Computed values

transition-state theory on optB88-vdW//r2SCAN+rVV10 gives HfCl4 adsorbed on a full inhibitor layer of 3-hexyne (bound by hexyne → C6H9* + ½ H2; 2.8 per nm²), less one molecule per cell, on clean TiN(100) surface (lateral cell area: 1.78 nm²) (remark: not checked against measurements; its electronic state is in doubt; with estimated vibrations) an activation energy for molecular desorption from the Arrhenius equation at 250 °C of 1.77 eV, a log10 of the molecular desorption rate constant in s⁻¹ at 150 °C of -3.1, a log10 of the molecular desorption rate constant in s⁻¹ at 250 °C of 0.9 and a log10 of the molecular desorption rate constant in s⁻¹ at 350 °C of 3.6.
transition-state theory on rev-vdW-DF2//r2SCAN+rVV10 gives MoO2Cl2 adsorbed on a full inhibitor layer of 1,3-diisopropylimidazol-2-ylidene (bound by IiPr → IiPr*; 0.9 per nm²) on OH-terminated amorphous Al2O3 (7.2 OH nm⁻²) (lateral cell area: 1.11 nm²) (remark: not checked against measurements; one patch of a glass that a learned potential made; the slab has a lower form; with estimated vibrations) an activation energy for molecular desorption from the Arrhenius equation at 400 °C of 1.56 eV, a log10 of the molecular desorption rate constant in s⁻¹ at 250 °C of 2.4, a log10 of the molecular desorption rate constant in s⁻¹ at 400 °C of 5.8 and a log10 of the molecular desorption rate constant in s⁻¹ at 550 °C of 7.9.
transition-state theory on r2SCAN+rVV10 predicts that MoCl5 adsorbed on a full inhibitor layer of trimethoxy(phenyl)silane (bound by SiPh(OMe)3 → SiC9H13O3* + ½ H2; 1.3 per nm²), less one molecule per cell, on clean Mo(110) (lateral cell area: 1.54 nm²) (remark: not checked against measurements; a better pose may have been missed; the adsorbed precursor is ionized, so this holds only at about one per cell; with estimated vibrations) has an activation energy for molecular desorption from the Arrhenius equation at 400 °C of 1.18 eV, a log10 A (s⁻¹), molecular desorption, 400 °C of 16.8, a log10 of the molecular desorption rate constant in s⁻¹ at 250 °C of 5.5, a log10 of the molecular desorption rate constant in s⁻¹ at 400 °C of 8.0 and a log10 of the molecular desorption rate constant in s⁻¹ at 550 °C of 9.6.
transition-state theory on r2SCAN+rVV10 gives bis(cyclopentadienyl)dihydridomolybdenum adsorbed on amorphous Si3N4 with 4.3 NH2 and 4.3 NH per nm² (1.16 nm² cell) (remark: not checked against measurements; one patch of a glass that a learned potential made; the slab has a lower form) an activation energy for molecular desorption from the Arrhenius equation at 250 °C of 0.76 eV, a log10 A (s⁻¹), molecular desorption, 250 °C of 17.2, a log10 of the molecular desorption rate constant in s⁻¹ at 150 °C of 8.2, a log10 of the molecular desorption rate constant in s⁻¹ at 250 °C of 9.9, a log10 of the molecular desorption rate constant in s⁻¹ at 350 °C of 11.1 and a log10 of the molecular desorption rate constant in s⁻¹ at 450 °C of 11.9.
transition-state theory on HSE06-D3(BJ)//r2SCAN+rVV10 predicts that MoO2Cl2 adsorbed on a full inhibitor layer of tris(dimethylamino)(methyl)silane (bound by SiMe(NMe2)3 + H* → SiC5H15N2* + C2H7N; 1.4 per nm²), less one molecule per cell, on amorphous SiO2 with 4.1 OH per nm² (1.45 nm² cell) (remark: not checked against measurements; one patch of a glass that a learned potential made; the slab has a lower form; with estimated vibrations) has an activation energy for molecular desorption from the Arrhenius equation at 400 °C of 0.95 eV, a log10 of the molecular desorption rate constant in s⁻¹ at 250 °C of 9.0, a log10 of the molecular desorption rate constant in s⁻¹ at 400 °C of 11.1 and a log10 of the molecular desorption rate constant in s⁻¹ at 550 °C of 12.4.
transition-state theory on optB88-vdW//r2SCAN+rVV10 gives HfCl4 adsorbed on a full inhibitor layer of thiophene (bound by thiophene → C4H4S*; 2.5 per nm²) on bare Ru(0001) (1.57 nm² cell) (remark: not checked against measurements; with estimated vibrations) an activation energy for molecular desorption from the Arrhenius equation at 250 °C of 0.94 eV, a log10 of the molecular desorption rate constant in s⁻¹ at 150 °C of 6.4, a log10 of the molecular desorption rate constant in s⁻¹ at 250 °C of 8.5 and a log10 of the molecular desorption rate constant in s⁻¹ at 350 °C of 10.0.
transition-state theory on r2SCAN+rVV10 predicts that tetrakis(dimethylamido)molybdenum adsorbed on a full inhibitor layer of bis(dimethylamino)dimethylsilane (bound by SiMe2(NMe2)2 → SiC4H12N* + C2H6N*; 1.3 per nm²), less one molecule per cell, on clean W(110) (lateral cell area: 1.48 nm²) (remark: not checked against measurements; the inhibitors move aside, over an unknown barrier; with estimated vibrations) has an activation energy for molecular desorption from the Arrhenius equation at 250 °C of 3.28 eV, a log10 A (s⁻¹), molecular desorption, 250 °C of 23.1, a log10 of the molecular desorption rate constant in s⁻¹ at 150 °C of -16.0, a log10 of the molecular desorption rate constant in s⁻¹ at 250 °C of -8.5 and a log10 of the molecular desorption rate constant in s⁻¹ at 350 °C of -3.4.
transition-state theory on r2SCAN+rVV10 gives tetrakis(dimethylamido)hafnium adsorbed on a full inhibitor layer of CF3COOH (bound by CF3COOH → C2O2F3* + ½ H2; 6.1 per nm²), less one molecule per cell, on bare Cu(111) (1.48 nm² cell) (remark: not checked against measurements; with estimated vibrations) an activation energy for molecular desorption from the Arrhenius equation at 250 °C of 1.08 eV, a log10 A (s⁻¹), molecular desorption, 250 °C of 22.3, a log10 of the molecular desorption rate constant in s⁻¹ at 150 °C of 9.4 and a log10 of the molecular desorption rate constant in s⁻¹ at 250 °C of 11.9.
transition-state theory on HSE06-D3(BJ)//r2SCAN+rVV10 predicts that HfI4 adsorbed on a full inhibitor layer of bis(dimethylamino)dimethylsilane (bound by SiMe2(NMe2)2 + H* → SiC4H12N* + C2H7N; 1.7 per nm²), less one molecule per cell, on OH-terminated amorphous HfO2 (6.7 OH nm⁻²) (lateral cell area: 1.19 nm²) (remark: not checked against measurements; one patch of a glass that a learned potential made; with estimated vibrations) has an activation energy for molecular desorption from the Arrhenius equation at 250 °C of 1.84 eV, a log10 of the molecular desorption rate constant in s⁻¹ at 150 °C of -2.7, a log10 of the molecular desorption rate constant in s⁻¹ at 250 °C of 1.5 and a log10 of the molecular desorption rate constant in s⁻¹ at 350 °C of 4.3.
transition-state theory on r2SCAN+rVV10 predicts that MoF6 adsorbed on AlN(0001), with NH2 on three in four of the top Al atoms and NH3 on the rest (1.00 nm² cell) (remark: not checked against measurements; includes a surface proton's move; the polar slab has an unscreened field) has an activation energy for molecular desorption from the Arrhenius equation at 250 °C of 1.42 eV, a log10 A (s⁻¹), molecular desorption, 250 °C of 19.3, a log10 of the molecular desorption rate constant in s⁻¹ at 150 °C of 2.3, a log10 of the molecular desorption rate constant in s⁻¹ at 250 °C of 5.6, a log10 of the molecular desorption rate constant in s⁻¹ at 350 °C of 7.8 and a log10 of the molecular desorption rate constant in s⁻¹ at 450 °C of 9.4.
transition-state theory on HSE06-D3(BJ)//r2SCAN+rVV10 predicts that bis(2,4-dimethylpentadienyl)ruthenium adsorbed on OH-terminated amorphous Ta2O5 (4.7 OH nm⁻²) (lateral cell area: 1.27 nm²) (remark: not checked against measurements; one patch of a glass that a learned potential made; the slab has a lower form) has an activation energy for molecular desorption from the Arrhenius equation at 250 °C of 1.45 eV, a log10 of the molecular desorption rate constant in s⁻¹ at 150 °C of 1.1, a log10 of the molecular desorption rate constant in s⁻¹ at 250 °C of 4.4, a log10 of the molecular desorption rate constant in s⁻¹ at 350 °C of 6.6 and a log10 of the molecular desorption rate constant in s⁻¹ at 450 °C of 8.2.
transition-state theory on optB88-vdW//r2SCAN+rVV10 gives tricarbonyl(trimethylenemethane)ruthenium adsorbed on clean Pt(111) (lateral cell area: 1.07 nm²) (remark: not checked against measurements; its electronic state is in doubt; the adsorbed molecule has a nearly broken bond) an activation energy for molecular desorption from the Arrhenius equation at 250 °C of 3.29 eV, a log10 of the molecular desorption rate constant in s⁻¹ at 150 °C of -20.0, a log10 of the molecular desorption rate constant in s⁻¹ at 250 °C of -12.5, a log10 of the molecular desorption rate constant in s⁻¹ at 350 °C of -7.4 and a log10 of the molecular desorption rate constant in s⁻¹ at 450 °C of -3.8.